DFT results

| Formula | System | Functional | Remark | Surface energy γ [J/m²] |
|---|---|---|---|---|
| L12 Rh3Sc | (311) face, 3.5 Å film | HISS | doubtful: it includes the strain energy of another functional's geometry | 2.37 |